Q: What does r2SCAN+rVV10//rev-vdW-DF2 give for N transfer from adsorbed CH2C(CH)N to the Ni/Si-terminated NiSi(010) surface (unit cell with b < a < c) to give CH2CCH* and N* (remark: the same calculation in rev-vdW-DF2 missed its lab check)?
A: The activation energy from the adsorbed reactant is 1.48 eV.

Task: estimate the RPBE//rev-vdW-DF2 result for the reaction Al(acac)(CH3)2* → Al(CH3)2* + acac* on Rh(211) (acac: acetylacetonate) (remark: only an estimate, as no saddle converged; the reactant is unbound in this method, so this means little).
Answer: activation energy from the adsorbed reactant 0.83 eV

Task: estimate the RPBE//rev-vdW-DF2 result for the reaction Ru(cymene)* → Ru* + cymene* on Ru(10-11) (cymene: p-cymene) (remark: the path may rise further; only an estimate, as no saddle converged).
Answer: activation energy from the adsorbed reactant 1.55 eV

Q: What does rev-vdW-DF2 give for MoO2(C2H5)I(a) → MoO2I(a) + C2H5(a) on the molybdenum (110) surface (remark: this method missed its lab check)?
A: The activation energy from the adsorbed reactant is 0.45 eV.

Q: What does RPBE//rev-vdW-DF2 give for the decomposition of surface-bound CH3CH(CH3)N to surface-bound CH3C(CH3)N and hydrogen adatom on Ni(111)?
A: The activation energy from the adsorbed reactant is 0.95 eV.

Task: estimate the RPBE//rev-vdW-DF2 result for the reaction SiH3SiH* → SiH3* + SiH* on Si-terminated C49-TiSi2(021) (axes a < c < b).
Answer: activation energy from the adsorbed reactant 0.40 eV

Task: estimate the rev-vdW-DF2 result for the MoSi2(110) surface step SiH2I(a) → SiH2(a) + I(a) (tetragonal phase, Mo/Si-terminated) (remark: this method missed its lab check).
Answer: activation energy from the adsorbed reactant 0.28 eV

Task: estimate the optB88-vdW//rev-vdW-DF2 result for the splitting of adsorbed SiClN(C(CH3)(NCH3))(CH3) into surface-bound SiCl and N,N'-dimethylacetamidinate fragments on the NiSi2(111) face terminated by silicon (Me-amd: N,N'-dimethylacetamidinate) (remark: the same calculation in rev-vdW-DF2 missed its lab check).
Answer: activation energy from the adsorbed reactant 0.84 eV

Task: estimate the RPBE//rev-vdW-DF2 result for the reaction AlH2(acac)* → AlH(acac)* + H* on Al-terminated θ-CuAl2(001) (acac: acetylacetonate) (remark: the surface itself rearranges).
Answer: activation energy from the adsorbed reactant 0.71 eV

Task: estimate the optB88-vdW//rev-vdW-DF2 result for the dissociation of adsorbed CH3CHCH2 into adsorbed CH2CHCH2 and H on the Al/Rh-terminated RhAl(110) surface (remark: the same calculation in rev-vdW-DF2 missed its lab check).
Answer: activation energy from the adsorbed reactant 0.78 eV and energy of the activated complex relative to the reactant in the gas phase -0.20 eV

Q: What does rev-vdW-DF2 give for the decomposition of surface-bound CH3CH2CH to surface-bound CH3CH2C and hydrogen adatom on Ir(111) (remark: this method missed its lab check; the saddle is mainly another motion than the bond's breaking)?
A: The activation energy from the adsorbed reactant is 0.06 eV.

Q: What does r2SCAN+rVV10//rev-vdW-DF2 give for the reaction Ni(iPr-amd)2* → Ni(CH3CH(CH2)NC(CH3)NCH(CH3)CH3)(iPr-amd)* + H* on Al/Ni-terminated NiAl(110) precovered with 2.4 CH3 per nm² (1.64 nm² cell, iPr-amd: N,N'-diisopropylacetamidinate) (remark: the same calculation in rev-vdW-DF2 missed its lab check on clean surfaces' barriers)?
A: The activation energy from the adsorbed reactant is 1.04 eV.

Q: What does rev-vdW-DF2 give for the elementary step CH3OH* → CH2OH* + H* on β-Mo2N(001) (Mo/N termination) (remark: this method missed its lab check)?
A: The activation energy from the adsorbed reactant is 0.81 eV and the energy of the activated complex relative to the reactant in the gas phase is -0.18 eV.

Task: estimate the r2SCAN+rVV10//rev-vdW-DF2 result for the reaction Ti(N(CH3)2)2(NH)* → Ti(HN(CH3)2)(N(CH3)2)N* on N/Ti-terminated TiN(100) (remark: the same calculation in rev-vdW-DF2 missed its lab check).
Answer: activation energy from the adsorbed reactant 1.92 eV

Task: estimate the RPBE//rev-vdW-DF2 result for the dissociation of adsorbed PH2 into adsorbed PH and H on the Al/Ir-terminated IrAl(110) surface (remark: the saddle is mainly another motion than the bond's breaking).
Answer: activation energy from the adsorbed reactant 0.74 eV

Q: What does RPBE//rev-vdW-DF2 give for the decomposition of surface-bound CH3CO to surface-bound CH3C and oxygen adatom on Cu(111)?
A: The activation energy from the adsorbed reactant is 1.95 eV.

Task: estimate the rev-vdW-DF2 result for splitting of chemisorbed AlH3Cl into adsorbed AlH3 and a chlorine adatom on Al-terminated RuAl(100) (remark: this method missed its lab check).
Answer: activation energy from the adsorbed reactant 0.65 eV

Task: estimate the optB88-vdW//rev-vdW-DF2 result for splitting of chemisorbed Si3H8 into adsorbed SiH3SiHSiH3 and a hydrogen adatom on Si-terminated NbSi2(10-12) (remark: the same calculation in rev-vdW-DF2 missed its lab check; it probably has a faster way to split).
Answer: activation energy from the adsorbed reactant 0.23 eV and energy of the activated complex relative to the reactant in the gas phase -0.89 eV